DFT results

We ran r2SCAN-L on RhPt2Sn (space group P4/mmm) (uniaxial strain ε = +1.2% along [110]) and found that its near-Fermi-level density of states (DOS, window half-width ≈ 0.2 eV) is 0.690 states/eV per atom and its ⟨v_F⟩ is 2.854 10⁵ m/s. We ran hybrid DFT (HSE06) on NbAl (space group P63/mmc) and found that its near-Fermi-level density of states (DOS, window half-width ≈ 0.2 eV) is 0.358 states/eV per atom and its ⟨v_F⟩ is 7.439 10⁵ m/s. When Zr2V2CN3 (space group Pm) is calculated with r2SCAN+rVV10, the near-Fermi-level density of states (DOS, window half-width ≈ 0.2 eV) is 0.353 states/eV per atom. When HfPt5 (space group Cmmm) is calculated with MS-B86bl, the near-Fermi-level density of states (DOS, window half-width ≈ 0.2 eV) is 0.765 states/eV per atom. We ran DFT (r2SCAN) on NbRh3Al2 (space group P4/mmm) and found that its near-Fermi-level density of states (DOS, window half-width ≈ 0.2 eV) is 0.321 states/eV per atom. When Y2RuTe (space group R-3m) is calculated with DFT (LDA), the near-Fermi-level density of states (DOS, window half-width ≈ 0.2 eV) is 0.511 states/eV per atom. We ran MS-PBEl on W2CoIr3 (space group R-3m) (remark: not the ground state) and found that its near-Fermi-level density of states (DOS, window half-width ≈ 0.2 eV) is 1.076 states/eV per atom, its spin polarization near the Fermi level is -32.41 % and its largest atomic spin magnetic moment is 1.334 Bohr magnetons. We ran rVV10 on Sn3S5Se (space group P3m1) (remark: doubtful: it relaxed to a cell whose proportions differ from the given one's by over 8%) and found that its near-Fermi-level density of states (DOS, window half-width ≈ 0.2 eV) is 0.256 states/eV per atom. We ran HSE12s+SOC on YNbN2 (space group R-3m) and found that its near-Fermi-level density of states (DOS, window half-width ≈ 0.2 eV) is 0.300 states/eV per atom and its ⟨v_F⟩ is 6.171 10⁵ m/s. We ran DFT (r2SCAN) on RuPdGa2 (space group P4/mmm) and found that its near-Fermi-level density of states (DOS, window half-width ≈ 0.2 eV) is 0.330 states/eV per atom. When Zr3RhAl3Ge2 (space group P-62m) is calculated with DFT (PBEsol), the near-Fermi-level density of states (DOS, window half-width ≈ 0.2 eV) is 0.711 states/eV per atom, the Voigt–Reuss–Hill shear modulus is 58.77 GPa, the Young's modulus (Voigt–Reuss–Hill average) is 154.6 GPa, the c11 is 189.9 GPa, the c12 is 104.4 GPa and the c13 is 112.1 GPa. We ran DFT (PBEsol) on Mg3Ti2 (space group R-3m) (constrained to the Mg3Hf2 lattice) and found that its near-Fermi-level density of states (DOS, window half-width ≈ 0.2 eV) is 0.821 states/eV per atom. We ran DFT (PBEsol) on CuAg2Al (space group I4/mmm) and found that its near-Fermi-level density of states (DOS, window half-width ≈ 0.2 eV) is 0.286 states/eV per atom, its Voigt–Reuss–Hill shear modulus is 35.84 GPa, its Young's modulus (Voigt–Reuss–Hill average) is 98.38 GPa, its c11 is 154.1 GPa, its c12 is 117.9 GPa and its c13 is 119.8 GPa. When Ti2TaSb (space group P4/mmm) is calculated with MS-PBEl, the near-Fermi-level density of states (DOS, window half-width ≈ 0.2 eV) is 0.728 states/eV per atom and the ⟨v_F⟩ is 3.455 10⁵ m/s. When AgInSe2 (space group R-3m) is calculated with rMS-RPBEl, the near-Fermi-level density of states (DOS, window half-width ≈ 0.2 eV) is 0.302 states/eV per atom and the ⟨v_F⟩ is 3.891 10⁵ m/s. We ran hybrid DFT (HSE06) on rhombohedral Sb (remark: doubtful: the k-mesh, or the interpolation on it, may be too coarse) and found that its near-Fermi-level density of states (DOS, window half-width ≈ 0.2 eV) is 0.049 states/eV per atom.